- TiNi2Si6 (space group P-3m1), (10-10) surface, 6.4 Å film: HSE06 hybrid DFT work function 5.0 eV
- MnVP2O8F2 (space group P-1), neutral O vacancy (site 1 of 4), 28-atom cell: HSE06 hybrid DFT largest atomic shift in the host crystal 1.080 Å
- LuAuIn (space group P-62m, #189): r2SCAN meta-GGA N(E) within ~0.2 eV of E_F 0.269 states/eV per atom
- Fr₂Na₃I₅(0 1 0) surface (space group C2/m, #12), thickness t = 7.4 Å: r2SCAN meta-GGA EA 1.7 eV
- CdSn₃Te₄(1 1 0) surface (space group P4/mmm, #123), thickness t = 9.3 Å: HSE06 hybrid DFT ionization potential 4.4 eV
- RbLiWO₄ (space group I-4, #82): MACE-MPA-0 (machine-learned potential) (remark: without LO-TO splitting) top zone-centre optical mode 899 cm⁻¹
- WRh2Cu, (100) film, about 8 Å thick ({110} on the underlying tetragonal axes): DFT (PBEsol) unit-cell edge length a 3.855 Å, lattice parameter b 7.247 Å, mean distance to the closest neighbouring atom 2.562 Å, vertical height h between the lowest and highest atoms 5.795 Å
- Ni₂SiO₄ spinel: WC calculated largest energy gap near the Fermi level 0.892 eV, calculated energy separation between the highest filled and lowest empty states 0.892 eV